DFT results

Q: What does r2SCAN+rVV10 give for a surface O atom (bonded to 2 Sn, and to Sn of the adsorbate; 0.6 Å below the adsorbate-free surface's top heavy atom) beside the adsorbed product of the step (O)2Sn(NMe2)2* + H2O → (O)2Sn(NMe2)(OH)* + HNMe2 (earlier: Sn(NMe2)4 binds at O-H and loses NMe2 as HNMe2, then the grafted group loses NMe2 as HNMe2 to another O-H) on hydroxylated rutile SnO2(110), with 4.7 terminal OH and 4.7 bridging OH per nm² (coverage 0.78 per nm²) (remark: one NMe2 had taken a further hydrogen beforehand, which the equation doesn't show; the product may have lower forms)?
A: The length of the shortest oxygen–tin bond is 2.10 angstrom, the longest O–Sn bond length is 2.15 angstrom and the substrate–adsorbate bond distance d(O–Sn) is 2.11 angstrom.